DFT results

a free-standing (101) film of 8 cation layers cut from polar orthorhombic (Pca21) ZrO2, polar axis c, with 1 × (F⁻ added on the positive face and H⁺ added on the negative face) per 37 Å² cell by r2SCAN+rVV10 (remark: not checked against measurements; sensitive to the arrangement of H; the k-mesh can miss a band edge) → electron affinity from the bulk CBM at the positive polar surface 2.47 eV, electron affinity of the P− face measured from the bulk EC 1.81 eV
substrate-free HfO2 film 8 cation layers thick, cut parallel to the (210) plane of the antipolar Pbca crystal, indexed on a 10.0 × 5.2 × 5.0 Å cell, bare by r2SCAN+rVV10 (remark: not checked against measurements; the k-mesh can miss a band edge) → depth of the bulk conduction band minimum below the mean vacuum level of the two faces 1.47 eV